## tetragonal Pt2 Sc2 Sn1 Te1 [#115]
optB86b-vdW results
formation enthalpy: -1.1 eV/atom

## tetragonal GaF (gallium(I) fluoride) [#129]
r2SCAN+rVV10 results
formation enthalpy: -1.6 eV/atom

## Nb2MoGe2 [P4/mbm]
DFT (r2SCAN) results
formation enthalpy: -0.3 eV/atom

## orthorhombic As1 H1 Pd1 [#74]
DFT (r2SCAN) results
formation enthalpy: -0.1 eV/atom

## alpha-Hg3S2Cl2
hybrid DFT (HSE06) results
formation enthalpy: -0.5 eV/atom

## hexagonal Al1 Mg1 Zn1 [#189]
DFT (r2SCAN) results
formation enthalpy: 0.0 eV/atom

## orthorhombic Al1 Ca1 Zn1 [#62]
DFT (r2SCAN) results
formation enthalpy: -0.3 eV/atom

## trigonal Ge5 I2 Te2 [#164]
r2SCAN+rVV10 results
formation enthalpy: 0.0 eV/atom

## Sr2Zn3 [Immm]
DFT-PBEsol results
formation enthalpy: -0.2 eV/atom

## hexagonal Be3 Ir1 Si2 Ti3 [#189]
DFT (r2SCAN) results
formation enthalpy: -0.6 eV/atom

## hexagonal Al2 Ca1 N2 [#194]
DFT (r2SCAN) results
formation enthalpy: -1.1 eV/atom

## rhombohedral Ag1 O3 Pa1 [#167]
DFT (r2SCAN) results
formation enthalpy: -2.7 eV/atom

## tetragonal As2 B1 Ga1 [#122]
DFT (r2SCAN) results
formation enthalpy: -0.2 eV/atom

## Sr3Be2P2F4 [I4/mmm]
DFT (r2SCAN) results
formation enthalpy: -2.7 eV/atom

## orthorhombic Ba2 F4 Na2 Te1 [#65]
r2SCAN+rVV10 results
formation enthalpy: -3.2 eV/atom

## Ba3IrN3 [P63/m]
r2SCAN+rVV10 results
formation enthalpy: -0.7 eV/atom